Calculated properties

Formula	Case	Method	Remark	Total electron-impact ionization cross section at 100 eV [Å²]	Total electron-impact ionization cross section at 200 eV [Å²]	Total electron-impact ionization cross section at 500 eV [Å²]	Total electron-impact ionization cross section at 1000 eV [Å²]
gaseous SiH3(CH2tBu)	name: (neopentyl)silane	binary-encounter-Bethe (BEB) theory on Hartree-Fock orbitals with an ωB97M-V threshold	not checked against measurements	16.7	13.0	7.53	4.53
gaseous CF3I	name: trifluoroiodomethane	binary-encounter-Bethe (BEB) theory on Hartree-Fock orbitals with an ωB97M-V threshold	not checked against measurements	8.59	7.23	4.50	2.81
gaseous TaCl4(OAc)	name: (acetato)tetrachlorotantalum	binary-encounter-Bethe (BEB) theory on Hartree-Fock orbitals with an ωB97M-V threshold	not checked against measurements; Hartree-Fock's electronic state may differ from DFT's	21.0	17.0	10.1	6.16
gaseous TaCl3Br2	name: dibromotrichlorotantalum	binary-encounter-Bethe (BEB) theory on Hartree-Fock orbitals with an ωB97M-V threshold	not checked against measurements; Hartree-Fock's electronic state may differ from DFT's	18.9	14.6	8.38	5.03